Relaxed structures from a DFT study of Au on W's site at the 1/2⟨111⟩ screw dislocation in W (Im-3m)

They can include metastable forms and reference structures, such as a clean host or a free molecule. Learned potentials proposed many of the starting structures, and made any amorphous part.

The defect in the dipole's cell (AuW692), relaxed in PBEsol with the first 510 atoms held:
693
Lattice="27.0911 -24.573 1.3645 27.0911 24.573 -1.3645 0 0 8.1959" pbc="T T T"
W 27.739 21.22 -1.048
W 14.846 12.286 -0.56
W 38.057 12.286 -0.622
W 18.725 10.058 -0.394
W 34.188 10.056 -0.444
W 18.725 14.513 -0.394
W 34.188 14.516 -0.444
W 18.73 5.598 -0.292
W 22.596 7.825 -0.271
W 30.321 7.82 -0.297
W 26.46 10.053 -0.285
W 22.595 12.285 -0.315
W 30.324 12.285 -0.341
W 26.46 14.517 -0.285
W 22.596 16.746 -0.27
W 30.321 16.75 -0.297
W 30.312 3.35 -0.165
W 26.457 5.587 -0.202
W 26.457 18.983 -0.201
W 30.312 21.222 -0.164
W 18.73 1.13 -0.056
W 9.648 3.382 -0.082
W 22.593 3.359 -0.137
W 44.512 5.593 -0.102
W 26.447 1.117 -0.048
W 26.448 23.455 -0.047
W 40.648 3.377 0.072
W 9.663 7.834 0.073
W 18.719 -3.354 0.215
W 34.16 -3.37 0.227
W 14.889 -1.138 0.218
W 38.027 -1.144 0.23
W 40.638 7.83 0.151
W 47.11 -3.366 0.29
W 13.558 5.616 0.33
W 13.552 10.061 0.293
W 4.501 -1.111 0.377
W 43.255 -1.134 0.372
W 50.966 -1.122 0.412
W 36.764 5.599 0.416
W 36.767 10.057 0.356
W 36.767 14.515 0.355
W 14.84 -5.6 0.491
W 8.349 1.134 0.536
W 47.103 1.11 0.531
W 17.436 7.83 0.506
W 32.897 7.823 0.546
W 17.432 12.285 0.46
W 32.9 12.285 0.502
W 32.897 16.749 0.546
W 38.052 -10.062 0.614
W 38.046 -5.617 0.577
W 21.306 10.056 0.584
W 29.036 10.053 0.603
W 25.172 12.285 0.616
W 21.306 14.514 0.584
W 29.035 14.518 0.603
W 13.577 1.143 0.677
W 36.715 1.137 0.689
W 17.444 3.369 0.681
W 32.885 3.353 0.693
W 21.307 5.595 0.679
W 29.031 5.586 0.688
W 25.172 7.822 0.658
W 25.172 16.748 0.659
W 21.307 18.976 0.68
W 29.031 18.985 0.689
W 10.966 -7.831 0.756
W 41.941 -7.835 0.835
W 10.956 -3.378 0.835
W 25.167 3.355 0.781
W 43.236 3.365 0.773
W 25.166 21.217 0.783
W 21.302 1.125 0.865
W 29.02 1.113 0.852
W 8.365 5.604 0.854
W 43.219 7.826 0.924
W 7.092 -5.594 1.009
W 41.956 -3.383 0.989
W 17.446 -1.116 1.026
W 25.157 -1.118 0.955
W 32.874 -1.131 0.963
W 45.821 -5.601 1.074
W 39.346 1.143 1.141
W 12.257 3.415 1.137
W 39.347 5.603 1.138
W 12.257 7.837 1.137
W 39.348 10.059 1.138
W 49.684 -3.36 1.23
W 7.067 -1.116 1.246
W 17.422 -5.593 1.263
W 36.739 -3.383 1.285
W 45.821 -1.131 1.311
W 16.141 10.059 1.327
W 35.477 12.286 1.317
W 16.141 14.512 1.328
W 36.754 -7.834 1.438
W 13.556 -3.378 1.437
W 3.211 1.126 1.408
W 49.675 1.114 1.422
W 16.149 5.603 1.419
W 35.477 7.826 1.351
W 35.476 16.746 1.351
W 13.547 -12.287 1.528
W 13.547 -7.831 1.515
W 35.459 3.365 1.501
W 20.017 7.828 1.501
W 23.884 10.054 1.53
W 31.611 10.053 1.461
W 20.015 12.285 1.454
W 27.748 12.285 1.518
W 23.884 14.516 1.531
W 31.611 14.518 1.461
W 20.017 16.743 1.502
W 10.935 1.141 1.594
W 41.98 1.137 1.584
W 7.069 3.37 1.591
W 45.81 3.354 1.582
W 23.882 5.591 1.617
W 31.605 5.588 1.551
W 27.747 7.82 1.56
W 27.747 16.75 1.561
W 23.882 18.98 1.618
W 31.605 18.983 1.552
W 40.643 -10.062 1.658
W 40.648 -5.617 1.696
W 16.163 1.133 1.737
W 31.592 1.111 1.744
W 20.019 3.365 1.655
W 27.739 3.351 1.683
W 27.739 21.22 1.684
W 9.673 -5.6 1.781
W 23.876 1.121 1.778
W 27.728 -23.452 1.859
W 44.527 -7.831 1.871
W 20.012 -1.111 1.896
W 27.729 -1.121 1.861
W 35.441 -1.134 1.903
W 10.956 5.617 1.943
W 41.931 5.599 1.859
W 41.928 10.058 1.919
W 44.535 -3.37 2.048
W 40.669 -1.142 2.046
W 5.793 -3.355 2.058
W 16.145 -3.365 2.138
W 9.624 -1.138 2.056
W 38.057 7.83 2.124
W 38.057 12.286 2.11
W 35.455 -5.603 2.22
W 1.929 -1.114 2.218
W 48.393 -1.127 2.232
W 38.048 3.378 2.202
W 14.85 7.834 2.201
W 14.846 12.286 2.172
W 16.128 -7.826 2.288
W 5.783 1.13 2.329
W 52.247 1.117 2.321
W 18.725 10.058 2.338
W 34.188 10.056 2.288
W 18.725 14.513 2.338
W 34.188 14.516 2.288
W 44.537 1.116 2.394
W 14.865 3.382 2.354
W 18.73 5.598 2.44
W 34.182 5.592 2.377
W 30.321 7.82 2.435
W 26.46 10.053 2.447
W 22.595 12.285 2.417
W 30.324 12.285 2.391
W 26.46 14.517 2.447
W 30.321 16.75 2.435
W 39.348 -12.287 2.501
W 12.256 -10.059 2.502
W 39.347 -7.838 2.502
W 12.257 -5.603 2.502
W 39.347 -3.416 2.502
W 12.258 -1.144 2.499
W 26.457 5.587 2.53
W 22.596 7.825 2.461
W 22.596 16.746 2.462
W 26.457 18.983 2.531
W 34.158 1.115 2.613
W 9.648 3.382 2.65
W 22.593 3.359 2.595
W 30.312 3.35 2.567
W 44.512 5.593 2.63
W 30.312 21.222 2.568
W 18.73 1.13 2.676
W 26.447 1.117 2.684
W 26.448 23.455 2.685
W 43.239 -5.604 2.786
W 22.584 -1.114 2.787
W 30.302 -1.126 2.774
W 40.648 3.377 2.804
W 9.663 7.834 2.805
W 8.368 -3.366 2.867
W 18.719 -3.354 2.947
W 40.638 7.83 2.883
W 34.16 -3.37 2.959
W 47.11 -3.366 3.022
W 14.889 -1.138 2.95
W 38.027 -1.144 2.962
W 13.552 10.061 3.025
W 4.501 -1.111 3.109
W 43.255 -1.134 3.104
W 50.966 -1.122 3.144
W 13.558 5.616 3.062
W 36.764 5.599 3.148
W 36.767 10.057 3.088
W 36.767 14.515 3.087
W 14.84 -5.6 3.223
W 17.436 7.83 3.238
W 17.432 12.285 3.192
W 32.9 12.285 3.234
W 38.052 -14.512 3.345
W 14.837 -10.058 3.283
W 38.052 -10.062 3.346
W 38.046 -5.617 3.309
W 8.349 1.134 3.268
W 47.103 1.11 3.263
W 32.897 7.823 3.278
W 21.306 10.056 3.316
W 29.036 10.053 3.335
W 25.172 12.285 3.348
W 21.306 14.514 3.316
W 29.035 14.518 3.335
W 32.897 16.749 3.278
W 13.577 1.143 3.409
W 36.715 1.138 3.421
W 17.444 3.369 3.413
W 32.885 3.353 3.425
W 21.307 5.595 3.411
W 29.031 5.586 3.42
W 25.172 7.822 3.39
W 25.172 16.748 3.391
W 21.307 18.976 3.412
W 29.031 18.985 3.421
W 10.966 -7.831 3.488
W 25.167 3.355 3.513
W 43.236 3.365 3.505
W 25.166 21.217 3.515
W 41.941 -7.835 3.567
W 10.956 -3.378 3.567
W 21.302 1.125 3.597
W 29.02 1.113 3.584
W 8.365 5.604 3.586
W 7.092 -5.594 3.741
W 41.956 -3.383 3.721
W 25.157 -1.118 3.687
W 32.874 -1.131 3.695
W 43.219 7.826 3.656
W 45.821 -5.601 3.806
W 17.446 -1.116 3.758
W 39.346 1.143 3.873
W 12.257 3.415 3.869
W 39.347 5.603 3.87
W 12.257 7.837 3.869
W 39.348 10.059 3.87
W 17.422 -5.593 3.995
W 36.739 -3.383 4.017
W 49.684 -3.36 3.962
W 7.067 -1.116 3.978
W 45.821 -1.131 4.042
W 35.477 12.286 4.049
W 3.211 1.126 4.14
W 35.477 7.826 4.083
W 16.141 10.059 4.059
W 16.141 14.512 4.06
W 35.476 16.746 4.083
W 13.547 -7.831 4.247
W 36.754 -7.834 4.17
W 13.556 -3.378 4.169
W 49.675 1.114 4.154
W 35.459 3.365 4.233
W 16.149 5.603 4.151
W 20.017 7.828 4.233
W 31.611 10.053 4.193
W 20.015 12.285 4.186
W 31.611 14.518 4.193
W 20.017 16.743 4.234
W 13.547 -12.287 4.26
W 10.935 1.141 4.326
W 41.98 1.137 4.316
W 7.069 3.37 4.323
W 45.811 3.354 4.314
W 23.882 5.591 4.349
W 31.605 5.588 4.283
W 27.747 7.82 4.292
W 23.884 10.054 4.262
W 27.748 12.285 4.25
W 23.884 14.516 4.263
W 27.747 16.75 4.293
W 31.605 18.983 4.283
W 40.643 -10.062 4.39
W 40.648 -5.617 4.428
W 20.019 3.365 4.387
W 27.739 3.351 4.415
W 23.882 18.98 4.35
W 27.739 21.22 4.416
W 9.673 -5.6 4.513
W 16.163 1.133 4.469
W 23.876 1.121 4.51
W 31.592 1.111 4.475
W 27.728 -23.452 4.591
W 44.527 -7.831 4.603
W 20.012 -1.111 4.628
W 27.729 -1.121 4.593
W 35.441 -1.134 4.635
W 41.931 5.599 4.591
W 10.956 5.617 4.675
W 41.928 10.058 4.651
W 5.793 -3.355 4.79
W 44.535 -3.37 4.78
W 9.624 -1.138 4.788
W 40.669 -1.142 4.778
W 38.057 12.286 4.842
W 16.145 -3.365 4.87
W 38.048 3.378 4.934
W 14.85 7.834 4.933
W 38.057 7.83 4.856
W 14.846 12.286 4.904
W 16.128 -7.827 5.02
W 35.455 -5.603 4.952
W 1.929 -1.114 4.95
W 48.393 -1.127 4.964
W 34.188 10.056 5.02
W 34.188 14.516 5.02
W 5.783 1.13 5.061
W 44.537 1.116 5.126
W 52.247 1.117 5.053
W 14.865 3.382 5.086
W 34.182 5.592 5.109
W 18.725 10.058 5.07
W 22.595 12.285 5.149
W 30.324 12.285 5.123
W 18.725 14.513 5.07
W 39.348 -12.287 5.233
W 12.256 -10.059 5.234
W 39.347 -7.838 5.234
W 12.257 -5.603 5.234
W 39.347 -3.416 5.234
W 12.258 -1.144 5.231
W 18.73 5.598 5.172
W 22.596 7.825 5.193
W 30.321 7.82 5.167
W 26.46 10.053 5.179
W 26.46 14.517 5.179
W 22.596 16.746 5.194
W 30.321 16.75 5.167
W 34.158 1.115 5.345
W 22.593 3.359 5.327
W 30.312 3.35 5.299
W 26.457 5.587 5.262
W 26.457 18.983 5.263
W 30.312 21.222 5.3
W 18.73 1.13 5.408
W 26.447 1.117 5.416
W 9.648 3.382 5.382
W 44.512 5.593 5.362
W 26.448 23.455 5.417
W 43.239 -5.604 5.518
W 22.584 -1.114 5.519
W 30.302 -1.126 5.506
W 40.648 3.377 5.536
W 9.663 7.834 5.537
W 8.368 -3.366 5.599
W 40.638 7.83 5.615
W 18.719 -3.354 5.679
W 34.16 -3.37 5.691
W 14.889 -1.138 5.682
W 38.027 -1.144 5.694
W 47.11 -3.366 5.754
W 4.501 -1.111 5.841
W 43.255 -1.134 5.836
W 13.558 5.616 5.794
W 13.552 10.061 5.757
W 36.767 10.057 5.819
W 36.767 14.515 5.819
W 50.966 -1.122 5.876
W 36.764 5.599 5.88
W 17.432 12.285 5.924
W 14.837 -10.058 6.015
W 14.84 -5.6 5.955
W 38.046 -5.617 6.041
W 8.349 1.134 6
W 47.103 1.11 5.995
W 17.436 7.83 5.97
W 32.897 7.823 6.01
W 21.306 10.056 6.048
W 32.9 12.285 5.966
W 21.306 14.514 6.048
W 32.897 16.749 6.01
W 38.052 -14.512 6.077
W 38.052 -10.062 6.078
W 13.577 1.143 6.141
W 17.444 3.369 6.145
W 21.307 5.595 6.143
W 25.172 7.822 6.122
W 29.036 10.053 6.067
W 25.172 12.285 6.08
W 29.035 14.518 6.067
W 25.172 16.748 6.123
W 21.307 18.976 6.144
W 10.966 -7.831 6.22
W 36.715 1.138 6.153
W 25.167 3.355 6.245
W 32.885 3.353 6.157
W 43.236 3.365 6.237
W 29.031 5.586 6.152
W 29.031 18.985 6.153
W 25.166 21.217 6.247
W 41.941 -7.835 6.299
W 10.956 -3.378 6.299
W 21.302 1.125 6.329
W 29.02 1.113 6.316
W 8.365 5.604 6.318
W 25.157 -1.118 6.419
W 32.874 -1.131 6.427
W 43.219 7.826 6.388
W 7.092 -5.594 6.473
W 45.821 -5.601 6.538
W 41.956 -3.383 6.453
W 17.446 -1.116 6.49
W 39.346 1.143 6.604
W 12.257 3.415 6.601
W 39.347 5.603 6.602
W 12.257 7.837 6.601
W 39.348 10.059 6.602
W 17.422 -5.593 6.727
W 36.739 -3.383 6.749
W 49.684 -3.36 6.693
W 7.067 -1.116 6.71
W 45.821 -1.131 6.774
W 35.477 7.826 6.815
W 16.141 10.059 6.791
W 35.477 12.286 6.781
W 16.141 14.512 6.792
W 35.476 16.746 6.815
W 36.754 -7.834 6.902
W 13.556 -3.378 6.901
W 3.211 1.126 6.872
W 49.675 1.114 6.886
W 16.149 5.603 6.883
W 31.611 10.053 6.925
W 20.015 12.285 6.918
W 31.611 14.518 6.926
W 13.547 -12.287 6.992
W 13.547 -7.831 6.979
W 41.98 1.137 7.048
W 35.459 3.365 6.965
W 45.81 3.354 7.046
W 31.605 5.588 7.015
W 20.017 7.828 6.965
W 27.747 7.82 7.024
W 23.884 10.054 6.994
W 27.748 12.285 6.982
W 23.884 14.516 6.995
W 20.017 16.743 6.966
W 27.747 16.75 7.025
W 31.605 18.983 7.016
W 40.643 -10.062 7.122
W 10.935 1.141 7.058
W 7.069 3.37 7.055
W 20.019 3.365 7.119
W 27.739 3.351 7.147
W 23.882 5.591 7.081
W 23.882 18.98 7.082
W 9.673 -5.6 7.245
W 40.648 -5.617 7.16
W 16.163 1.133 7.201
W 23.876 1.121 7.242
W 31.592 1.111 7.208
W 27.728 -23.452 7.323
W 44.527 -7.831 7.335
W 27.729 -1.121 7.325
W 41.931 5.599 7.323
W 20.012 -1.111 7.36
W 35.441 -1.134 7.367
W 10.956 5.617 7.407
W 41.928 10.058 7.383
W 5.793 -3.355 7.522
W 44.535 -3.37 7.512
W 9.624 -1.138 7.52
W 40.669 -1.142 7.51
W 16.145 -3.365 7.602
W 38.057 7.83 7.588
W 35.455 -5.603 7.684
W 1.929 -1.114 7.682
W 48.393 -1.127 7.696
W 38.048 3.378 7.666
W 14.85 7.834 7.665
W 16.128 -7.827 7.752
W 5.783 1.13 7.793
W 52.247 1.117 7.785
W 14.865 3.382 7.819
W 34.182 5.592 7.841
W 44.537 1.116 7.858
W 39.348 -12.287 7.966
W 12.256 -10.059 7.966
W 39.347 -7.838 7.966
W 12.257 -5.603 7.966
W 39.347 -3.416 7.966
W 12.258 -1.144 7.963
W 34.158 1.115 8.077
W 43.239 -5.604 8.25
W 30.302 -1.126 8.238
W 8.368 -3.366 8.331
W 22.584 -1.114 8.251
W 14.837 -10.058 8.748
W 38.052 -14.512 8.809
W 4.494 3.365 0.618
W 47.09 5.589 0.723
W 29.012 -3.357 1.044
W 25.147 -18.985 1.107
W 25.147 -5.587 1.108
W 21.292 -3.351 1.072
W 32.875 -18.974 1.198
W 21.284 -16.752 1.203
W 29.015 -16.759 1.172
W 25.154 -14.499 1.205
W 21.269 -12.286 1.245
W 28.982 -12.286 1.242
W 25.154 -10.073 1.205
W 21.283 -7.821 1.204
W 29.015 -7.813 1.173
W 32.875 -5.598 1.199
W 32.879 -14.513 1.301
W 32.879 -10.059 1.301
W 17.414 -14.517 1.35
W 17.415 -10.056 1.35
W 36.758 -12.287 1.467
W 23.865 -21.221 1.955
W 27.722 -18.982 2.021
W 27.722 -5.59 2.022
W 23.865 -3.352 1.956
W 31.585 -3.365 1.985
W 23.855 -16.755 2.074
W 31.587 -16.744 2.138
W 27.742 -14.564 2.092
W 23.813 -12.286 2.11
W 27.742 -10.008 2.093
W 23.855 -7.817 2.075
W 31.587 -7.828 2.139
W 19.999 -5.589 2.088
W 19.993 -14.518 2.178
W 31.594 -12.286 2.184
W 19.993 -10.054 2.178
W 35.464 -14.513 2.311
W 16.127 -12.286 2.322
W 35.464 -10.06 2.312
W 48.383 3.351 2.438
W 26.437 -21.218 2.856
W 26.438 -3.355 2.858
W 22.572 -18.988 2.951
W 30.298 -18.979 2.958
W 26.432 -16.755 2.978
W 22.564 -14.521 3.036
Au 26.456 -12.286 3.025
W 22.564 -10.051 3.036
W 26.432 -7.816 2.979
W 22.572 -5.585 2.952
W 30.298 -5.594 2.959
W 18.706 -16.75 3.093
W 34.169 -16.743 3.133
W 30.302 -14.518 3.056
W 18.703 -12.286 3.136
W 30.302 -10.054 3.056
W 18.706 -7.823 3.093
W 34.169 -7.83 3.134
W 34.175 -12.286 3.18
W 4.494 3.365 3.35
W 47.089 5.588 3.455
W 29.011 -21.214 3.774
W 25.147 -18.984 3.839
W 25.147 -5.587 3.84
W 21.292 -3.351 3.803
W 29.011 -3.359 3.776
W 32.874 -18.973 3.93
W 21.283 -16.751 3.935
W 29.011 -16.751 3.912
W 25.119 -14.557 3.934
W 25.119 -10.014 3.935
W 21.283 -7.821 3.936
W 29.011 -7.821 3.913
W 32.874 -5.599 3.931
W 32.88 -14.514 4.033
W 21.277 -12.286 3.983
W 29.063 -12.286 3.974
W 32.88 -10.058 4.033
W 17.416 -14.517 4.082
W 17.416 -10.056 4.082
W 36.759 -12.287 4.199
W 23.865 -21.222 4.687
W 31.585 -3.366 4.716
W 23.865 -3.35 4.688
W 27.722 -18.981 4.753
W 23.851 -16.762 4.813
W 27.707 -14.496 4.824
W 23.878 -12.286 4.838
W 27.707 -10.076 4.824
W 23.851 -7.81 4.814
W 19.998 -5.587 4.82
W 27.723 -5.591 4.754
W 31.587 -16.744 4.87
W 19.993 -14.518 4.91
W 31.605 -12.286 4.924
W 19.993 -10.054 4.91
W 31.587 -7.828 4.871
W 35.466 -14.513 5.044
W 35.466 -10.06 5.044
W 16.127 -12.286 5.054
W 48.383 3.351 5.17
W 26.438 -21.217 5.588
W 26.438 -3.356 5.589
W 22.572 -18.988 5.683
W 30.298 -18.978 5.691
W 26.434 -16.752 5.713
W 26.434 -7.819 5.714
W 22.572 -5.585 5.684
W 30.298 -5.594 5.692
W 18.708 -16.75 5.825
W 22.564 -14.519 5.77
W 30.301 -14.518 5.791
W 26.432 -12.286 5.797
W 22.565 -10.053 5.771
W 30.301 -10.053 5.791
W 18.708 -7.823 5.825
W 34.168 -16.742 5.865
W 18.703 -12.286 5.869
W 34.173 -12.286 5.914
W 34.169 -7.831 5.866
W 4.494 3.366 6.082
W 47.09 5.589 6.187
W 29.011 -21.214 6.506
W 21.292 -3.351 6.536
W 29.011 -3.359 6.508
W 25.146 -18.986 6.571
W 29.004 -16.739 6.635
W 29.004 -7.833 6.636
W 25.146 -5.586 6.572
W 32.875 -18.973 6.662
W 21.282 -16.753 6.667
W 25.141 -14.521 6.654
W 21.289 -12.286 6.707
W 29.016 -12.286 6.689
W 25.141 -10.05 6.654
W 21.282 -7.819 6.668
W 32.875 -5.599 6.663
W 17.416 -14.517 6.814
W 32.882 -14.514 6.766
W 17.416 -10.056 6.814
W 32.882 -10.059 6.766
W 36.758 -12.287 6.931
W 23.866 -21.221 7.419
W 23.866 -3.351 7.42
W 31.585 -3.366 7.448
W 27.723 -18.983 7.484
W 23.861 -16.744 7.546
W 23.862 -7.828 7.547
W 27.723 -5.589 7.485
W 31.588 -16.746 7.601
W 19.991 -14.518 7.642
W 27.722 -14.522 7.571
W 23.851 -12.286 7.586
W 19.992 -10.054 7.642
W 27.722 -10.049 7.572
W 31.588 -7.826 7.602
W 19.998 -5.589 7.552
W 31.58 -12.286 7.656
W 35.463 -14.513 7.775
W 16.127 -12.286 7.786
W 35.464 -10.06 7.776
W 48.383 3.351 7.902
W 26.438 -21.217 8.32
W 26.438 -3.356 8.322
W 22.572 -18.987 8.414
W 30.298 -18.978 8.421
W 26.431 -16.754 8.439
W 26.431 -12.286 8.446
W 26.431 -7.818 8.44
W 22.572 -5.585 8.415
W 30.298 -5.595 8.422
W 22.566 -14.522 8.497
W 30.301 -14.516 8.517
W 22.566 -10.05 8.497
W 30.301 -10.056 8.518
W 18.707 -16.749 8.557
W 34.168 -16.742 8.597
W 18.703 -12.286 8.6
W 34.174 -12.286 8.644
W 18.708 -7.824 8.557
W 34.168 -7.83 8.598
W 29.012 -21.216 9.238
